Calculations on the loss of one F atom from adsorbed SiH2F to the Rh(211) surface, leaving SiH2* and F* with rev-vdW-DF2 (remark: this method missed its lab check; a bond is so stretched that an adsorbate may be little more than its pieces; only an estimate, as no saddle converged) yield an energy barrier for the surface reaction from the adsorbed initial state of 1.15 eV.

Calculations on CH2NH(a) → CHNH(a) + H(a) on the Si-terminated (110) face of Mo5Si3 with r2SCAN+rVV10//rev-vdW-DF2 (remark: the same calculation in rev-vdW-DF2 missed its lab check) yield an energy barrier for the surface reaction from the adsorbed initial state of 1.22 eV and an E_TS relative to the gas-phase reactant of -1.22 eV.

Calculations on the reaction CH2N* → HCN* + H* on Si-terminated hexagonal MoSi2(10-11) with r2SCAN+rVV10//rev-vdW-DF2 (remark: the same calculation in rev-vdW-DF2 missed its lab check) yield an energy barrier for the surface reaction from the adsorbed initial state of 0.82 eV.

With RPBE//rev-vdW-DF2, we obtain for the loss of one O atom from adsorbed CH3C(N)NC(CH2)O to the Cu(111) surface, leaving CH3C(N)NCCH2* and O* an energy barrier for the surface reaction from the adsorbed initial state of 1.47 eV.

Calculations on the reaction Ir(cyclo[C(CHCH3)CHCHCHCH])(chd)* → Ir(chd)* + cyclo[C(CHCH3)CHCHCHCH]* on Ir(111) (chd: 1,3-cyclohexadiene) with RPBE//rev-vdW-DF2 yield an energy barrier for the surface reaction from the adsorbed initial state of 0.25 eV.

Calculations on the reaction C2H2* → 2 CH* on Ru(10-15) with optB88-vdW//rev-vdW-DF2 (remark: the same calculation in rev-vdW-DF2 missed its lab check) yield an energy barrier for the surface reaction from the adsorbed initial state of 1.05 eV and an E_TS relative to the gas-phase reactant of -2.04 eV.

With r2SCAN+rVV10//rev-vdW-DF2, we obtain for the elementary step CH3CHCH* → CH3CCH* + H* at the Hf/N-terminated (100) surface of HfN (remark: the same calculation in rev-vdW-DF2 missed its lab check; the program warned about an electronic state) an energy barrier for the surface reaction from the adsorbed initial state of 0.86 eV.

With r2SCAN+rVV10//rev-vdW-DF2, we obtain for the elementary step AlHF* → AlF* + H* at the Al/Co-terminated (110) surface of CoAl (remark: the same calculation in rev-vdW-DF2 missed its lab check; the slab's lower magnetic state isn't used) an energy barrier for the surface reaction from the adsorbed initial state of 0.02 eV.

With rev-vdW-DF2, we obtain for the reaction CHCCHCHCHO* → CHCCHCHCO* + H* on Mo(110) (remark: this method missed its lab check) an energy barrier for the surface reaction from the adsorbed initial state of 0.28 eV and an E_TS relative to the gas-phase reactant of -5.94 eV.

With r2SCAN+rVV10//rev-vdW-DF2, we obtain for the reaction SiH3Cl* → SiH2Cl* + H* on Si/Ti-terminated C54-TiSi2(131) (axes a < b < c) (remark: the same calculation in rev-vdW-DF2 missed its lab check; it probably has a faster way to split) an energy barrier for the surface reaction from the adsorbed initial state of 0.01 eV and an E_TS relative to the gas-phase reactant of -1.60 eV.

Calculations on cleavage of CHCHC* into CHC* and CH* on γ-TiAl(110) terminated by Al with rev-vdW-DF2 (remark: this method missed its lab check) yield an energy barrier for the surface reaction from the adsorbed initial state of 0.46 eV.

With optB88-vdW//rev-vdW-DF2, we obtain for the reaction AlFI* → AlF* + I* on Al-terminated Al3Ta(110) (remark: the same calculation in rev-vdW-DF2 missed its lab check; the saddle has no imaginary mode on a rigid slab) an energy barrier for the surface reaction from the adsorbed initial state of 0.62 eV.